DFT results

Within PET-MAD-S 1.6 (machine-learned potential), BeCu2ZrS4 (C2) is found to have a relative energy vs. I4̄2m ordering of 3.048 meV/atom. MgIn2SnAs4 (C2) was studied in r2SCAN, where its relative energy vs. I4̄2m ordering equals 4.400 meV/atom.